Computed values

AuCaZn2 (Cmcm, orthorhombic) by r²SCAN → ΔE_f -0.49 eV/atom
Al3Ge2SiSr3Zn6 (C2, monoclinic) by SevenNet-l3i5 (machine-learned potential) → ΔE_f -0.35 eV/atom
MoSb2Y6 (P-62m, hexagonal) by PBEsol → ΔE_f -0.57 eV/atom
MoNi2 (P6/mmm, hexagonal) by r²SCAN+rVV10 → ΔE_f -0.02 eV/atom
K4Hf3TiS8 (R-3m) by MS0 (remark: doubtful: it includes the strain energy of another functional's geometry) → ΔE_f -1.54 eV/atom
Co3NiS4Se4 (C2/m, monoclinic) by rVV10 → ΔE_f -0.36 eV/atom
barium triselenide (Cmcm, orthorhombic) by r²SCAN+D4 → ΔE_f -1.17 eV/atom
Mo2SSe5W (Cm, monoclinic) by PET-OMAD-S+D3(BJ) (machine-learned potential) → ΔE_f -0.73 eV/atom
Ag2Ca3Ge4 (C2/m, monoclinic) by LDA (remark: doubtful: it includes the strain energy of another functional's geometry) → ΔE_f -0.54 eV/atom
GaGeIr2La (P4/nmm, tetragonal) by rev-vdW-DF2 (remark: doubtful: it includes the strain energy of another functional's geometry) → ΔE_f -0.68 eV/atom
S3SeZr6 (Amm2, orthorhombic) by r²SCAN+rVV10 (remark: doubtful: it includes the strain energy of another functional's geometry) → ΔE_f -1.43 eV/atom
Pd6AlIn (Fm-3m) by optB86b-vdW → ΔE_f -0.50 eV/atom
As2Bi3La6Sb (C2/m, monoclinic) by PBEsol → ΔE_f -1.23 eV/atom
CoH6KRb2 (Fm-3m, cubic) by r²SCAN+rVV10 (remark: doubtful: it includes the strain energy of another functional's geometry) → ΔE_f -0.31 eV/atom
Ti4NiPt3Ge4 (P-43m) by SevenNet-0 (machine-learned potential) → ΔE_f -0.84 eV/atom
Ga3N2P (C2, monoclinic) by HSE06 → ΔE_f -0.39 eV/atom
H6IrK2Na (Fm-3m, cubic) by PBEsol → ΔE_f -0.40 eV/atom
La2SSe3 (Imm2, orthorhombic) by PBEsol → ΔE_f -1.71 eV/atom
MoPt8 (I4/mmm, tetragonal) by PBEsol → ΔE_f -0.19 eV/atom
Mo10Ta (C2/m, monoclinic) by PBEsol → ΔE_f -0.05 eV/atom
CoNbTa (Fmmm, orthorhombic) by HSE06 (remark: doubtful: it includes the strain energy of another functional's geometry) → ΔE_f -0.01 eV/atom
Ag2ScZn (P4mm, tetragonal) by r²SCAN → ΔE_f -0.18 eV/atom
Cd2Hg2MgS5 (Imm2, orthorhombic) by MACE-MPA-0 (machine-learned potential) → ΔE_f -0.59 eV/atom
AsBGa2In3Sb5 (Pmm2, orthorhombic) by BEEF-vdW (remark: doubtful: it includes the strain energy of another functional's geometry) → ΔE_f 0.05 eV/atom